compound & case & functional & remark & result \\
\hline
a-SiO2 & one CO molecule, diffusion bottleneck of a single cell, in an Si9O9 ring, centered 2.25 Å from the closest atom of the guest-free glass, closest contact d(C–O) = 2.56 Å & transition-state theory on r²SCAN+rVV10 & not checked against measurements; a learned potential made the glass; uncertain by an order of magnitude or more; a real film may be far more permeable & log10 P at 25 °C for that cell (dilute-gas permeability P in mol/(m·s·Pa)) -29.0; log10 P at 200 °C for that cell (dilute-gas permeability P in mol/(m·s·Pa)) -24.0; log10 P at 400 °C for that cell (dilute-gas permeability P in mol/(m·s·Pa)) -21.4; log10 P at 900 °C for that cell (dilute-gas permeability P in mol/(m·s·Pa)) -18.7 \\
amorphous hydrogenated silicon carbonitride (a-SiCN:H) containing 21 at.% hydrogen (Si46N32C26H28 model) & one HF molecule, at the bottleneck of one cell, ring of 9 Si, 4 C and 5 N atoms, centered 1.35 Å from the nearest atom of the unperturbed glass, shortest contact H–H 1.80 Å & transition-state theory on r²SCAN+rVV10 & not checked against measurements; the glass is a bond-switching model; for the intact gas, which may also react with the glass; uncertain by an order of magnitude or more; a real film may be far more permeable & log10 P at 200 °C for that cell (dilute-gas permeability P in mol/(m·s·Pa)) -25.1; log10 P at 400 °C for that cell (dilute-gas permeability P in mol/(m·s·Pa)) -22.2 \\
organosilicate glass (SiCOH) with 25% of the bridging O atoms replaced by CH2 (Si32C16O48H32 supercell) & one Xe atom, bottleneck in one cell, ring of 12 Si + 3 C + 9 O, center 1.57 Å from the closest atom of the pristine glass, closest contact d(Xe–H) = 2.62 Å & transition-state theory on r²SCAN+rVV10 & not checked against measurements; the glass is a bond-switching model; may hold only below about 10^4 Pa; uncertain by an order of magnitude or more; a real film may be far more permeable & log10 P at 25 °C for that cell (dilute-gas permeability P in mol/(m·s·Pa)) -29.0 \\
organosilicate glass (SiCOH) with two methyl groups to three Si (modelled as Si27C18O45H54) & one Cl2 molecule & transition-state theory on r²SCAN on r²SCAN+rVV10 geometries & not checked against measurements; the glass is a bond-switching model; for the intact gas, which may also react with the glass; uncertain by an order of magnitude or more; a real film may be far more permeable; in some cells a lower path may be missing, or the top is approximate, as no saddle converged, or what the saddle joins is unconfirmed & log10 of the permeability coefficient in mol/(m·s·Pa) at infinite dilution and 200 °C, median over 5 simulation cells -23.6; log10 of the permeability coefficient in mol/(m·s·Pa) at infinite dilution and 400 °C, median over 5 simulation cells -21.1 \\
amorphous carbon-doped silicon oxide (SiCOH) with a methyl/Si molar ratio of one third (represented by Si30C10O55H30) & one H2O molecule & transition-state theory on PBE0-D3(BJ) on r²SCAN+rVV10 geometries & not checked against measurements; the glass is a bond-switching model; uncertain by an order of magnitude or more; a real film may be far more permeable; in some cells one of the path's saddles is unconfirmed, so the barrier may be too low, or a lower path may be missing & log10 of the permeability coefficient in mol/(m·s·Pa) at infinite dilution and 200 °C, median over 5 simulation cells -16.3; log10 of the permeability coefficient in mol/(m·s·Pa) at infinite dilution and 400 °C, median over 5 simulation cells -15.7 \\
FSG (SiOF) with 7 at.% F (modeled as Si36F8O68) & one HCl molecule & transition-state theory on r²SCAN on r²SCAN+rVV10 geometries & not checked against measurements; the glass is a bond-switching model; may hold only below about 10^5 Pa; uncertain by an order of magnitude or more; a real film may be far more permeable & log10 of the permeability coefficient in mol/(m·s·Pa) at infinite dilution and 25 °C, median over 5 simulation cells -30.8 \\
phosphosilicate glass with one P to eight Si (modelled as Si32P4O74) & one Ne atom, at one cell's bottleneck, in a ring of 6 Si and 6 O atoms, centred 2.25 Å from the nearest atom of the undisturbed glass, closest contact Ne to O 2.46 Å & transition-state theory on r²SCAN+rVV10 & not checked against measurements; the glass is a bond-switching model; the top is approximate, as no saddle converged; uncertain by an order of magnitude or more; a real film may be far more permeable & log10 P at 25 °C for that cell (dilute-gas permeability P in mol/(m·s·Pa)) -22.2; log10 P at 200 °C for that cell (dilute-gas permeability P in mol/(m·s·Pa)) -19.2; log10 P at 400 °C for that cell (dilute-gas permeability P in mol/(m·s·Pa)) -17.6; log10 P at 900 °C for that cell (dilute-gas permeability P in mol/(m·s·Pa)) -16.0 \\
a-BN (sp²) & one HF molecule & transition-state theory on r²SCAN on r²SCAN+rVV10 geometries & not checked against measurements; the glass is a bond-switching model; may hold only below about 10^2 Pa; for the intact gas, which may also react with the glass; may be too low, as a cell with no path isn't counted; uncertain by an order of magnitude or more; a real film may be far more permeable; in some cells the gas reacts beyond the saddle & log10 of the permeability coefficient in mol/(m·s·Pa) at infinite dilution and 25 °C, median over 2 simulation cells -38.5 \\
amorphous hydrogenated silicon carbonitride (a-SiCN:H) containing 39 at.% hydrogen (Si36N22C28H54 model) & one HF molecule, diffusion bottleneck in a single cell, its center 1.35 Å from the closest atom of the guest-free glass, closest contact d(H–N) = 1.97 Å & transition-state theory on r²SCAN+rVV10 & not checked against measurements; the glass is a bond-switching model; may hold only below about 10^-1 Pa; for the intact gas, which may also react with the glass; what the saddle joins is unconfirmed; the barrier is only a lower bound for its path; a lower path may be missing; uncertain by an order of magnitude or more; a real film may be far more permeable & log10 P at 25 °C for that cell (dilute-gas permeability P in mol/(m·s·Pa)) -23.4 \\
amorphous SiC:H dielectric whose H atomic fraction is 42% (represented by Si40C44H60) & one H2O molecule & transition-state theory on PBE0-D3(BJ) on r²SCAN+rVV10 geometries & not checked against measurements; the glass is a bond-switching model; may hold only below about 10^5 Pa; uncertain by an order of magnitude or more; a real film may be far more permeable; in some cells a lower path may be missing, or what the saddle joins is unconfirmed, or the barrier is only a lower bound for its path & log10 of the permeability coefficient in mol/(m·s·Pa) at infinite dilution and 25 °C, median over 5 simulation cells -33.3 \\
BPSG with an atomic ratio B:P:Si = 3:2:14 (modeled as Si28B6P4O75) & one Ar atom & transition-state theory on PBE0-D3(BJ) on r²SCAN+rVV10 geometries & not checked against measurements; the glass is a bond-switching model; uncertain by an order of magnitude or more; a real film may be far more permeable & log10 of the permeability coefficient in mol/(m·s·Pa) at infinite dilution and 25 °C, median over 5 simulation cells -33.2; log10 of the permeability coefficient in mol/(m·s·Pa) at infinite dilution and 200 °C, median over 5 simulation cells -26.1; log10 of the permeability coefficient in mol/(m·s·Pa) at infinite dilution and 400 °C, median over 5 simulation cells -22.5; log10 of the permeability coefficient in mol/(m·s·Pa) at infinite dilution and 900 °C, median over 5 simulation cells -18.8 \\
a-InGaZnO4 & one He atom, at one cell's bottleneck, in a ring of 1 Ga, 1 In, 2 Zn and 4 O atoms, centred 1.58 Å from the nearest atom of the undisturbed glass, closest contact He to Zn 1.85 Å & transition-state theory on r²SCAN+rVV10 & not checked against measurements; a learned potential made the glass; uncertain by an order of magnitude or more; a real film may be far more permeable & log10 P at 25 °C for that cell (dilute-gas permeability P in mol/(m·s·Pa)) -41.1; log10 P at 200 °C for that cell (dilute-gas permeability P in mol/(m·s·Pa)) -30.9; log10 P at 400 °C for that cell (dilute-gas permeability P in mol/(m·s·Pa)) -25.7 \\
amorphous Al2O3 & one Kr atom, at one cell's bottleneck, in a ring of 5 Al and 5 O atoms, centred 1.56 Å from the nearest atom of the undisturbed glass, closest contact Kr to O 2.46 Å & transition-state theory on r²SCAN+rVV10 & not checked against measurements; a learned potential made the glass; bonds of the glass change; one of the path's saddles is unconfirmed, so the barrier may be too low; a lower path may be missing; the top is approximate, as no saddle converged; uncertain by an order of magnitude or more; a real film may be far more permeable & log10 P at 25 °C for that cell (dilute-gas permeability P in mol/(m·s·Pa)) -123.0; log10 P at 200 °C for that cell (dilute-gas permeability P in mol/(m·s·Pa)) -82.8; log10 P at 400 °C for that cell (dilute-gas permeability P in mol/(m·s·Pa)) -62.4 \\
SiBCN (amorphous, 8 at% H, model formula Si28B24N54C8H10) & one N2 molecule & transition-state theory on r²SCAN on r²SCAN+rVV10 geometries & not checked against measurements; the glass is a bond-switching model; for the intact gas, which may also react with the glass; uncertain by an order of magnitude or more; a real film may be far more permeable; in some cells what the saddle joins is unconfirmed, or the top is approximate, as no saddle converged, or counted from a lower form of the glass & log10 of the permeability coefficient in mol/(m·s·Pa) at infinite dilution and 25 °C, median over 5 simulation cells -42.9; log10 of the permeability coefficient in mol/(m·s·Pa) at infinite dilution and 200 °C, median over 5 simulation cells -32.7; log10 of the permeability coefficient in mol/(m·s·Pa) at infinite dilution and 400 °C, median over 5 simulation cells -27.5 \\
a-Si4O5N2 & one CO molecule & transition-state theory on r²SCAN+rVV10 & not checked against measurements; a learned potential made the glass; for the intact gas, which may also react with the glass; uncertain by an order of magnitude or more; a real film may be far more permeable & log10 of the permeability coefficient in mol/(m·s·Pa) at infinite dilution and 25 °C, median over 5 simulation cells -42.4; log10 of the permeability coefficient in mol/(m·s·Pa) at infinite dilution and 200 °C, median over 5 simulation cells -32.5; log10 of the permeability coefficient in mol/(m·s·Pa) at infinite dilution and 400 °C, median over 5 simulation cells -27.4; log10 of the permeability coefficient in mol/(m·s·Pa) at infinite dilution and 900 °C, median over 5 simulation cells -22.1 \\
a-SiOₓ (x = 1.75, Si40O70 model) & one H2 molecule & transition-state theory on rev-vdW-DF2 on r²SCAN+rVV10 geometries & not checked against measurements; the glass is a bond-switching model; uncertain by an order of magnitude or more; a real film may be far more permeable & log10 of the permeability coefficient in mol/(m·s·Pa) at infinite dilution and 25 °C, median over 5 simulation cells -22.1; log10 of the permeability coefficient in mol/(m·s·Pa) at infinite dilution and 200 °C, median over 5 simulation cells -18.7; log10 of the permeability coefficient in mol/(m·s·Pa) at infinite dilution and 400 °C, median over 5 simulation cells -16.9; log10 of the permeability coefficient in mol/(m·s·Pa) at infinite dilution and 900 °C, median over 5 simulation cells -15.0 \\
amorphous silicon oxycarbide with 9% C and no H (modelled as Si42C10O64) & one NH3 molecule, at one cell's bottleneck, in a ring of 9 Si, 2 C and 7 O atoms, centred 1.71 Å from the nearest atom of the undisturbed glass, closest contact N to Si 1.90 Å & transition-state theory on r²SCAN+rVV10 & not checked against measurements; the glass is a bond-switching model; may hold only below about 10^-3 Pa; for the intact gas, which may also react with the glass; uncertain by an order of magnitude or more; a real film may be far more permeable & log10 P at 25 °C for that cell (dilute-gas permeability P in mol/(m·s·Pa)) -25.0 \\
hydrogenated amorphous silicon, with 10% H (modelled as H12Si108) & one Ar atom & transition-state theory on r²SCAN on r²SCAN+rVV10 geometries & not checked against measurements; a learned potential made the glass; uncertain by an order of magnitude or more; a real film may be far more permeable & log10 of the permeability coefficient in mol/(m·s·Pa) at infinite dilution and 25 °C, median over 5 simulation cells -89.5; log10 of the permeability coefficient in mol/(m·s·Pa) at infinite dilution and 200 °C, median over 5 simulation cells -61.7; log10 of the permeability coefficient in mol/(m·s·Pa) at infinite dilution and 400 °C, median over 5 simulation cells -47.6 \\
a-Si2N2O & one H2O molecule & transition-state theory on r²SCAN on r²SCAN+rVV10 geometries & not checked against measurements; a learned potential made the glass; for the intact gas, which may also react with the glass; uncertain by an order of magnitude or more; a real film may be far more permeable; in some cells the gas reacts beyond the saddle & log10 of the permeability coefficient in mol/(m·s·Pa) at infinite dilution and 200 °C, median over 5 simulation cells -48.8; log10 of the permeability coefficient in mol/(m·s·Pa) at infinite dilution and 400 °C, median over 5 simulation cells -39.2; log10 of the permeability coefficient in mol/(m·s·Pa) at infinite dilution and 900 °C, median over 5 simulation cells -29.5 \\
hydrogen-containing amorphous carbon (36 at.% H, cell formula C96H54) & one Xe atom, bottleneck in one amorphous cell, ringed by 17 C atoms, centred 1.47 Å from the closest atom of the unperturbed matrix, shortest contact d(Xe–H) = 2.27 Å & transition-state theory on r²SCAN+rVV10 & not checked against measurements; the glass is a bond-switching model; uncertain by an order of magnitude or more; a real film may be far more permeable & log10 P at 25 °C for that cell (dilute-gas permeability P in mol/(m·s·Pa)) -91.4; log10 P at 200 °C for that cell (dilute-gas permeability P in mol/(m·s·Pa)) -63.1; log10 P at 400 °C for that cell (dilute-gas permeability P in mol/(m·s·Pa)) -48.7 \\
a-HfSiO4 & one H2 molecule, in the ring of 4 Hf, 2 Si and 6 O forming one cell's limiting constriction, whose centre lies 2 Å from the nearest atom of the undistorted network, shortest contact 2.10 Å for H···O & transition-state theory on r²SCAN+rVV10 & not checked against measurements; a learned potential made the glass; uncertain by an order of magnitude or more; a real film may be far more permeable & log10 P at 25 °C for that cell (dilute-gas permeability P in mol/(m·s·Pa)) -21.5; log10 P at 200 °C for that cell (dilute-gas permeability P in mol/(m·s·Pa)) -18.4; log10 P at 400 °C for that cell (dilute-gas permeability P in mol/(m·s·Pa)) -16.8; log10 P at 900 °C for that cell (dilute-gas permeability P in mol/(m·s·Pa)) -15.0 \\
amorphous SiO2 (OH/Si = 1/6, modeled as Si36O75H6) & one NH3 molecule & transition-state theory on r²SCAN+rVV10 & not checked against measurements; the glass is a bond-switching model; uncertain by an order of magnitude or more; a real film may be far more permeable; in some cells what the saddle joins is unconfirmed, or the barrier is only a lower bound for its path, or a lower path may be missing, or one of the path's saddles is unconfirmed, so the barrier may be too low & log10 of the permeability coefficient in mol/(m·s·Pa) at infinite dilution and 200 °C, median over 5 simulation cells -20.0; log10 of the permeability coefficient in mol/(m·s·Pa) at infinite dilution and 400 °C, median over 5 simulation cells -18.8 \\
amorphous Si44N62H26 (a model of SiN:H at 20 at.% H concentration) & one CO molecule & transition-state theory on r²SCAN+rVV10 & not checked against measurements; the glass is a bond-switching model; for the intact gas, which may also react with the glass; uncertain by an order of magnitude or more; a real film may be far more permeable; in some cells what the saddle joins is unconfirmed, or the gas reacts beyond the saddle & log10 of the permeability coefficient in mol/(m·s·Pa) at infinite dilution and 25 °C, median over 5 simulation cells -60.7; log10 of the permeability coefficient in mol/(m·s·Pa) at infinite dilution and 200 °C, median over 5 simulation cells -44.2; log10 of the permeability coefficient in mol/(m·s·Pa) at infinite dilution and 400 °C, median over 5 simulation cells -35.7 \\
a-HfO2 & one N2 molecule, diffusion bottleneck in a single cell, its center 1.68 Å from the closest atom of the guest-free glass, closest contact d(N–O) = 1.74 Å & transition-state theory on r²SCAN+rVV10 & not checked against measurements; a learned potential made the glass; for the intact gas, which may also react with the glass; the gas reacts beyond the saddle; the gas is partly an ion, which semilocal DFT favours; a lower path may be missing; uncertain by an order of magnitude or more; a real film may be far more permeable & log10 P at 25 °C for that cell (dilute-gas permeability P in mol/(m·s·Pa)) -98.8; log10 P at 200 °C for that cell (dilute-gas permeability P in mol/(m·s·Pa)) -68.3; log10 P at 400 °C for that cell (dilute-gas permeability P in mol/(m·s·Pa)) -52.8 \\
SiOCN (amorphous, 11 at% H, model formula Si40O40N18C10H14) & one CH4 molecule, at one cell's bottleneck, in a ring of 8 Si, 1 C, 2 N and 5 O atoms, centred 2.04 Å from the nearest atom of the undisturbed glass, closest contact H to H 1.89 Å & transition-state theory on r²SCAN+rVV10 & not checked against measurements; the glass is a bond-switching model; may hold only below about 10^5 Pa; uncertain by an order of magnitude or more; a real film may be far more permeable & log10 P at 25 °C for that cell (dilute-gas permeability P in mol/(m·s·Pa)) -26.1 \\